When monoclinic GaSbS2 (P2/c) is calculated with GGA-PBEsol, the density of states within about 0.4 eV of the Fermi level is 0.132 states/eV per atom and the highest zone-centre vibration of the computed cell is 341.9 cm⁻¹.
When rhombohedral SrNiZnGa intermetallic (R3m) is calculated with r²SCAN (remark: without LO-TO splitting), the highest zone-center phonon is 232 cm-1.
We ran HSEsol on rhombohedral Sc2N (scandium nitride) (R-3m) and found that its elastic Debye temperature is 554.7 K.
We ran PET-MAD-S 1.6 (machine-learned potential) on rhombohedral ordered Zn0.25Hg0.75Se0.25Te0.75 (R3m) and found that its bulk modulus is 43 GPa.
When BaSi4O9 (C2) is calculated with mTASK, the hole mass (harmonic mean over directions) is 2.075 m_e.
We ran PBE0 on rhombohedral SrNiF6 (strontium nickel fluoride) (R-3m) and found that its theoretical band gap is 4.5 eV.
We ran r²SCAN on monoclinic Y2C3N6 (C2/m) and found that its volume is 13 Å³/atom.
When tetragonal V4MoC4 (vanadium molybdenum carbide) (I4/m) is calculated with DFT-LDA, the density of states within about 0.2 eV of the Fermi level is 0.505 states/eV per atom.
We ran GGA-PBEsol on Au2AgSn2 (P-3m1) and found that its volume is 22 Å³/atom.
We ran SevenNet-0 (machine-learned potential) on BaAu2GaGe (I-4m2) (-2.25% biaxial strain in the (110) plane, other dimensions held) and found that its energy relative to the unstrained cell is 11.03 meV/atom and its mean in-plane stress, positive in tension is -3.470 GPa.
When rhombohedral Lu2Sc3AgSe8 (lutetium scandium silver selenide) (R3m) is calculated with GGA-PBEsol, the electron effective mass is 0.49 m_e.
When gamma′-Co3Ti is calculated with r²SCAN (remark: doubtful), the magnetic moment is 0.7 μB/atom.